DFT results

Formula	Space group	System	Method	ρ × λ parallel to the c axis [10⁻¹⁶ Ω m²]
WRu3Cu2	P4/mmm	in the unit cell of WPt3Cu2	r2SCAN meta-GGA	12.04
Pd2AgCu3	P4/mmm	-	r2SCAN meta-GGA	14.04
YTaGe	P4/nmm	-	r2SCAN meta-GGA	22.53
SrPdSb	P6_3/mmc	-	r2SCAN meta-GGA	56.43
SrMgAl	P4/nmm	-	r2SCAN meta-GGA	73.91
Ag3ZnIn2	P4/mmm	-	DFT (PBEsol)	12.02
Y3PdAg2	P4/mmm	on the lattice of Sc3PdAg2	DFT (PBEsol)	10.23
BaSrCa2Li	P4/mmm	in the unit cell of BaSrCa2Cu	r2SCAN meta-GGA	20.91
La2P	I4_1/amd	-	r2SCAN meta-GGA	21.38
LaRuGe	P6_3/mmc	-	DFT (PBEsol)	17.86
Hf2NbMo3	R-3m	-	r2SCAN meta-GGA	14.31
HfPt2Zn	P4/mmm	-	r2SCAN meta-GGA	5.428